DFT results

Pt3CaB (No. 99)
functional: BEEF-vdW
mean density of states in a window of roughly ±0.2 eV centred on EF: 0.347 states/eV per atom

MoZr4 (No. 87), on the lattice of Ti4Mo
functional: r2SCAN
mean density of states in a window of roughly ±0.2 eV centred on EF: 1.004 states/eV per atom
intraband plasma frequency ωp (isotropic average): 6.079 eV
ħω_p,ab: 5.729 eV
Drude ħω_p (c-axis component): 6.725 eV
direction-averaged resistivity scaling figure of merit (ρ0λ): 6.751 10⁻¹⁶ Ω m²
resistivity–mean free path product in the basal plane: 7.940 10⁻¹⁶ Ω m²